First-principles data

ordered WS₁.₅Te₀.₅ (#8), ultrathin sheet, layer count 2
functional: DFT (LDA)
remark: doubtful
IP: 5.96 eV

Ca₂PbSnO₆, film, in (010) orientation,, ≈12-Å-thick layer with the outermost O substituted by Se, indices in the ordered crystal's lattice basis
functional: HSE12
IP: 7.29 eV

KHfO3 (C2/c), (001) surface, 8.3 Å film
functional: HSE12s
IP: 6.71 eV

SnGeS2Se2 (P21/m), sheet, 1 layer
functional: EV93
remark: doubtful
IP: 5.91 eV

ZrSeHI (R3m), sheet, 2 layers
functional: r2SCAN+D3(BJ)
remark: doubtful
IP: 3.13 eV

Al₂Se₅ (#12), ultrathin sheet, layer count 2
functional: DFT-r2SCAN
IP: 5.56 eV

TiGeO₄ (#12), (100) face, 4.7 Å thick
functional: DFT-HSE06
IP: 7.31 eV

Hf₂PtSe₄Te₂ (#8), ultrathin sheet, layer count 2
functional: TASK
remark: doubtful
IP: 4.99 eV

Pb₄CdS₃Se₂ (#160), (112̄0) face, 4.2 Å thick
functional: EV93
IP: 4.49 eV

LiLa₂NbO₆ (#14), (010) face, 11.5 Å thick
functional: DFT-HSE06
IP: 6.47 eV

tetragonal barium molybdate, (001) face, 9.5 Å thick
functional: r2SCAN+rVV10
IP: 7.19 eV

InAlSbAs (#156), (112̄0) face, 17.3 Å thick
functional: DFT-r2SCAN
IP: 5.05 eV

Ga₂SSe₂ (#8), (010) face, 7.5 Å thick
functional: optPBE-vdW
IP: 6.15 eV

Fr₂Se (#225), (110) face, 8.9 Å thick
functional: DFT-PBEsol
IP: 3.12 eV

CaZrP2, (11-20) film, about 9 Å thick (on the ordered crystal's own axes), with Ba for the outermost Ca
functional: BEEF-vdW
IP: 3.45 eV

Li2TeS3 (P21/c), (001) surface, 7.7 Å film
functional: DFT (LDA)
IP: 5.60 eV